First-principles data

monoclinic Zn(IO3)2 (#4)
functional: crystal optics for second-harmonic generation (r2SCAN's bands, shifted to HSE06's gap)
shortest phase-matched harmonic: 309 nm
birefringence at 1550 nm: 0.136
walk-off of the best phase-matched direction at 1550 nm: 4.0 degrees